Simulation summary

Compound; Symmetry; Method; Calculated band gap [eV]
PtNi2Cu3; Cm; HSE; 0.00